PBEsol on HSE06 geometries predicts that Ge on Si's site next to a vacancy of Si in diamond cubic Si (Fd-3m) (charge +1, spin 1/2, about Cs symmetry, nucleus: Si with 4 Si at 2.36 Å, 5.92 Å from the atom with the most spin) (remark: sensitive to the k-mesh) has a net spin on the atom (in its Voronoi cell) of 0.017 electrons.
hybrid DFT (HSE06) gives a Si self-interstitial in 4H-SiC (4H polytype, charge -1, spin 1/2, about C1 symmetry, nucleus: Si with 4 C at 1.83 to 1.90 Å, 2.76 Å from the atom with the most spin) (remark: this charge is never the stable one) a net spin on the atom (in its Voronoi cell) of 0.014 electrons, a net s spin on the atom (in its PAW sphere) of 0.002 electrons, a net p spin on the atom (in its PAW sphere) of 0.003 electrons and a net d spin on the atom (in its PAW sphere) of 0.003 electrons.
r2SCAN on HSE06 geometries predicts that a pair made of a Sn atom occupying a Si lattice site and an O self-interstitial in α-quartz SiO2 (charge +1, spin 1/2, about C1 symmetry, nucleus: Si with 4 O at 1.60 to 1.62 Å, 3.5 Å from the atom with the most spin) has a net spin on the atom (in its Voronoi cell) of 0.000 electrons.
hybrid DFT (HSE06) gives Y on Si's site in beta-Si3N4 (P63/m) (charge -2, spin 1/2, about Cs symmetry, nucleus: Si with 4 N at 1.70 to 1.74 Å, 5.29 Å from the atom with the most spin, mean of 2 alike) (remark: this charge is never the stable one) a net spin on the atom (in its Voronoi cell) of 0.007 electrons, a net s spin on the atom (in its PAW sphere) of 0.001 electrons, a net p spin on the atom (in its PAW sphere) of 0.002 electrons and a net d spin on the atom (in its PAW sphere) of 0.002 electrons.
DD-PBE0 on HSE06 geometries gives a Ru atom occupying a Hf lattice site in monoclinic HfO2 (P2_1/c, No. 14) (charge -3, spin 1/2, about C1 symmetry, nucleus: Hf with 7 O at 2.07 to 2.33 Å and 1 Ru at 2.67 Å, 2.67 Å from the atom with the most spin) (remark: this charge is never the stable one) a net spin on the atom (in its Voronoi cell) of -0.017 electrons.